Computed values

AuLiPd$_6$Pt$_4$ (I4/mmm) by DFT (r2SCAN) (remark: without LO-TO splitting) => ω$_{max}$(Γ) 324 1/cm